Compound, Space group, Case, Theory, Remark, Result
decomposition of CH3CH2I* to C2H5* + I* on the (110) surface of molybdenum precovered with ethylbenzene at 1.7 molecules per square nanometer, -, "1.75 nm² cell, PhEt: ethylbenzene", RPBE//rev-vdW-DF2, not checked against measurements; the search may have missed a lower arrangement of the layer, reaction energy with each species adsorbed separately -1.65 eV
metathesis reaction CuI + SiCl4 → CuCl + SiCl3I in the gas phase, -, -, transition-state theory with Eckart tunneling on CCSD(T)//ωB97X-D3(BJ), "not checked against measurements; its basis overbinds saddles with such heavy atoms, so the barrier is probably too low", log₁₀ of the rate coefficient in cm³ molecule⁻¹ s⁻¹ at 100 °C in the high-pressure limit -18.2; log₁₀ of the rate coefficient in cm³ molecule⁻¹ s⁻¹ at 200 °C in the high-pressure limit -17.2; log₁₀ of the rate coefficient in cm³ molecule⁻¹ s⁻¹ at 300 °C in the high-pressure limit -16.5; log₁₀ of the rate coefficient in cm³ molecule⁻¹ s⁻¹ at 400 °C in the high-pressure limit -16.1
(111)-oriented germanium in which every top surface atom carries one H atom, -, "etch step Cl2(g) → Cl (on a further Ge) + Cl (on a further Ge), with the surface's Ge-Ge and Ge-Ge parted, and Ge-H formed (the first reaction of Cl2 near the Ge-Ge back bond of (*Ge)GeCl3; once the site has reacted with 2 HCl), simulation cell of 1.25 nm²", r2SCAN+rVV10, "its k-points omit Γ, so the gap may be too wide", "slab HOMO energy vs. vacuum before the reaction step -5.42 eV; energy of the lowest unoccupied state of the initial slab, referenced to vacuum -4.38 eV"
a shorted capacitor of tetragonal (P4mm) PbZr0.5Ti0.5O3 (001) between V(001) electrodes, -, "17 cation planes thick, ending in PbO, ordered alloy, bcc V strained to fit the film, single domain", PBEsol on r2SCAN+rVV10 geometries, not checked against measurements; the electrode is strained by up to 5.3%; an interface reacted, electric field across the film thickness (negative when opposing the polarisation) -1.0 MV/cm
Cp adsorbed on Al-terminated Ni2Al3(10-11), -, -, rev-vdW-DF2, this method missed its lab check, formation energy with CH4(g) and H2(g) as reference states 4.31 eV
diamond cubic silicon, Fd-3m, "C_{Si}-Te_{Si}, charge +1, spin 1/2, about C3v symmetry, nucleus: Si with 4 Si at 2.35 to 2.36 Å, 5.51 Å from the atom with the most spin, mean of 3 alike", DD-PBE0 on HSE06 geometries, sensitive to the k-mesh, site spin magnetisation (Voronoi-cell integration) 0.014 electrons
"hydrated F⁻ cleaving the Si-Si bond of SiH3-SiH3, a cluster model of silicon", -, "no extra explicit H2O, [etchant] = 1 M, associative mechanism", PBE0-D3(BJ)/SMD//B3LYP-D4, "this method missed its lab check; the change with temperature is unreliable; rough, as its top isn't a saddle; with so few waters the barrier may be far off", lg(k/s⁻¹) per bond from Eyring theory at 80 °C and c(etchant) = 1 mol/L 6.3
As2Se3 in non-crystalline form, -, "reaction As-Se + HF → As-F + H-Se of one molecule with one As-Se bond, scissile bond of 2.43 Å chosen to give a low-energy product, attacked As center 3-fold coordinated by Se, departing Se 2-fold by As with a bond angle of 88°", r2SCAN+rVV10, a learned potential made the glass, zero-point contribution to the precursor-state energy (referenced to the gas-phase molecule and pristine glass) 0.04 eV; zero-point energy correction to the reaction energy (relative to the free gas and the empty glass) -0.01 eV
gas-phase dissociative electron attachment e⁻ + RuH(hfac)(CO)2 → Ru(hfac)(CO)2 + H⁻, -, hfac: hexafluoroacetylacetonato, B2GP-PLYP-D3(BJ)//ωB97X-D3(BJ), not checked against measurements, thermodynamic threshold energy at 0 K 2.35 eV
the gas-phase dissociation WHEt5⁻ (rearranged) → WEt5 + H⁻, -, -, ωB97M-V//ωB97X-D3(BJ), not checked against measurements, 0 K dissociation energy 2.65 eV
(001) facet of monoclinic HfO2 hydroxylated to 7.6 bridging OH sites per nm², -, "band of the antisymmetric Hf-O stretch of O bonded to three Hf (the 3rd highest in wavenumber of 3 such; one mode per cell) at the reacting site after the step O-H* + O-HfCl3* → (O)2HfCl2* + HCl (earlier: HfCl4 binds at O-H and loses Cl as HCl; one surface proton had also moved), in-plane cell area of 1.1 nm²", rev-vdW-DF2, "such values missed their lab check in r2SCAN+rVV10; the product may have lower forms; less sure, as it couples to atoms that were held", band position (harmonic approximation) 583 cm⁻¹
non-crystalline Ga-Zn oxide of metal composition Ga:Zn = 1:1, -, "Ga atom (bonded to 4 O; 3.21 Å from the defect) at interstitial H (charge -1; as H on metal; nearest metals Zn at 1.6 Å, Zn at 1.7 Å, Ga at 3.2 Å, Ga at 3.2 Å and Ga at 3.5 Å)", LAK on r2SCAN geometries, such values missed their lab check; a learned potential made the glass; usually not the lowest form at this charge; includes a lasting rearrangement of the glass, NQCC C_Q for Ga-71 13.9 MHz
non-crystalline Ga-Zn oxide of metal composition Ga:Zn = 5:1, -, "O atom (bonded to 1 Ga and 2 Zn at 1.81 to 1.96 Å), non-defective cell, melt-quench realization 6", DFT (r2SCAN), such values missed their lab check; a learned potential made the glass, electric quadrupole coupling constant C_Q of the O-17 nucleus 5.33 MHz; EFG asymmetry parameter η 0.30
amorphous Ga-Zn oxide (Ga:Zn = 2:1), -, "Zn atom (bonded to 4 O; 2.78 Å from the defect) at interstitial H (charge -1; as a hydroxyl; nearest metals Ga at 2.3 Å, Zn at 2.5 Å, Ga at 2.7 Å, Zn at 2.8 Å and Ga at 2.9 Å)", LAK on r2SCAN geometries, such values missed their lab check; a learned potential made the glass; metals trap two of the electrons, ⁶⁷Zn quadrupolar coupling constant C_Q 31.3 MHz
polar orthorhombic (Pca21) Hf0.5Zr0.5O2 with Al on 6.25% of the cation sites and compensating vacancies on 1.56% of the O sites, -, "+1% biaxial strain relative to the polar phase's (001) plane, lowest-energy orientation for this phase, one Hf15Zr15Al2O63 SQS cell", DFT (r2SCAN), not checked against measurements, minimum pseudocubic lattice parameter 5.009 angstrom; intermediate pseudocubic lattice parameter 5.080 angstrom; longest pseudocubic lattice constant 5.313 angstrom
"OH-containing amorphous SiO2 (OH/Si molar ratio 1/6, cell composition Si36O75H6)", -, "one Cl2 molecule, guest stationary in the most stable position of one cell, its centre 2.95 Å from the nearest atom of the empty glass, nearest guest–host pair Cl–O at 2.91 Å", r2SCAN+rVV10, the glass is a bond-switching model, sum of the net Bader charges of the molecule's atoms 0.01 e; bond length of the molecule 1.977 angstrom; maximum displacement magnitude among the glass matrix atoms 0.95 angstrom; strain energy E_strain of the host glass 0.09 eV
SiH2CH3–H bond-breaking step SiH3CH3* → SiH2CH3* + H* on Si-terminated TaSi2(10-12) with 7.9 CH3 nm⁻² preadsorbed, -, in-plane cell area 1.53 nm², optB88-vdW//rev-vdW-DF2, "the same calculation in rev-vdW-DF2 missed its lab check on clean surfaces' barriers; the layer has a lower arrangement that the search missed; the surface itself rearranges; counts from the reactant's rearranged layer; the top may be too high, as its layer is in a higher form than the reactant's; only an estimate, as no saddle converged", "Ea,app (from the gas-phase reactant) 0.08 eV; ΔΔE_TS (covered − clean, each vs. gas phase) 0.67 eV"
reaction Si2H6* + F* → SiH3SiH2* + HF* on Si-terminated IrSi(011) (axes b < a < c) precovered with 5.1 F per nm², -, in-plane cell area 1.57 nm², harmonic transition-state theory on r2SCAN+rVV10//rev-vdW-DF2, "the same calculation in rev-vdW-DF2 missed its lab check on clean surfaces' barriers; an adsorbed state may be short-lived; it may split as it lands; the surface itself rearranges; the layer rearranges into a higher form than its reference, and a lower one may exist; the barrier may be too high, as the path starts above the reactants' lowest state; the saddle has no imaginary mode on a rigid slab; DFT didn't follow the whole path", log10 of the forward reaction rate per site in s⁻¹ at unit coverages and 200 °C 5.7; log10 of the forward reaction rate per site in s⁻¹ at unit coverages and 300 °C 6.9; log10 of the forward reaction rate per site in s⁻¹ at unit coverages and 400 °C 7.8
"Ir/TaN/Ir via interface, fcc Ir(111) on both sides, with 7 atomic planes of N-terminated rock-salt TaN(111)", -, "stacking sequence from the bottom, 4:3:4 surface-cell match, coherency strain at most 0.7%, relative azimuthal rotation of close-packed rows between neighbours 30° then 30°, untwinned leads of identical orientation", DFT (r2SCAN), an idealized interface; a layer is distorted or partly rebuilt, "upper-interface interlayer spacing, TaN–Ir 2.78 angstrom; shortest interfacial N-Ir distance, TaN to top Ir 3.23 angstrom; shortest interfacial Ta-Ir distance, TaN to top Ir 2.71 angstrom"
bixbyite indium(III) oxide, Ia-3, "C_{O}-Ti_{In}, charge +2, spin 1/2, on the In site with 6 O at a mean 2.19 Å, about C1 symmetry, nucleus: In with 5 O at 2.09 to 2.18 Å, 3.5 Å from the atom with the most spin", PBEsol on HSE06 geometries, the isotropic part lacks core polarization, A_iso(¹¹⁵In) 24.5 MHz; ¹¹⁵In dipolar hyperfine coupling T (A∥ = A_iso + 2T) 3.39 MHz
α-AlF3(01-12) at its fivefold site, -, "ligand transfer F* + HCl → Cl* + HF, which hands Cl to a top Al atom (originally bonded to 5 F), 1.92 nm² cell", HSE06-D3(BJ)//r2SCAN+rVV10, not checked against measurements; the ligand ends on another atom, "overall reaction energy, separated reactants to separated products 0.25 eV"
amorphous Ga-Zn oxide (Ga:Zn = 1:2), -, "O atom (bonded to 2 Ga and 1 Zn; to 2 Ga and 2 Zn without the defect; 3.90 Å from the defect) at an O vacancy holding one H (charge -1; as H on metal; the missing O was bonded to 1 Ga and 3 Zn; nearest metals Zn at 1.3 Å, Ga at 1.7 Å, Zn at 2.0 Å, Zn at 2.1 Å and Zn at 3.2 Å)", HSE06 on r2SCAN geometries, "such values missed their lab check; a learned potential made the glass; it may ionize in a larger cell; metals trap two of the electrons, and in HSE06 such forms are almost never as stable as charge +1", electric quadrupole coupling constant C_Q of the O-17 nucleus 4.88 MHz
α-cristobalite SiO2(101) with 4.9 single silanols per nm², -, "reaction O-GaEt2* + N2O → O-GaEt(OEt)* + N2 (oxidant's insertion; following O-H* + GaEt3 → O-GaEt2* + C2H6; the grafted Ga is bonded to one O and one OH of the surface), 1.63 nm² cell", r2SCAN+rVV10, -, ZPE correction to the activation energy relative to the adsorbed state -0.10 eV; zero-point vibrational energy (ZPVE) correction to the transition state energy with respect to the isolated reactants -0.09 eV; zero-point vibrational energy (ZPVE) correction to the adsorption energy prior to reaction 0.01 eV; vibrational zero-point energy of the separated products relative to the separated reactants -0.02 eV
rock-salt BaO with 2 Ca for Ba in 16 formula units, -, "one quasi-random cell, stress-free, space group Fmm2, pseudocubic axes a ≤ b ≤ c", DFT (LDA), "the same calculation in r2SCAN+rVV10 missed its lab check; functionals disagree on whether it's polar; the cell is polar, so this may be a frozen ferroelectric's response", frequency of the a-polarised soft phonon 33 cm⁻¹; frequency of the soft mode polarized along b 33 cm⁻¹; ω_soft (E ∥ c) 136 cm⁻¹; proportion of the ionic dielectric response along a arising from the soft phonon 0.38; Δε_soft/ε_ion along b 0.38; soft-mode fraction of the ionic dielectric constant along c 0.19